Computed values

amorphous InGaZnO4 of low density (5.24 g/cm³), O atom (bonded to 2 Ga and 1 Zn; to 1 In, 1 Ga and 1 Zn without the defect; 1.89 Å from the defect) at an O vacancy (charge +2; the missing O was bonded to 2 Ga and 1 Zn; nearest metals Ga at 2.2 Å, Zn at 2.3 Å, Ga at 2.6 Å, Zn at 3.0 Å and Ga at 3.3 Å) by LAK on r2SCAN geometries (remark: such values missed their lab check; a learned potential made the glass; the structure isn't a minimum in HSE06; includes a lasting rearrangement of the glass) -> ¹⁷O quadrupolar coupling constant C_Q 5.00 MHz